formula & system & theory & remark & transition-state interatomic distance of the Co–C bond broken in the reaction [Å] & lower bound on the imaginary mode frequency at the first-order saddle point [1/cm] \\
\hline
bare Ir(111) & reaction CCTBA → CO* + C11H10Co2O5* (dissociative adsorption), 1.02 nm² cell & r2SCAN+rVV10 & the saddle may be that of another motion & 1.80 & 89 \\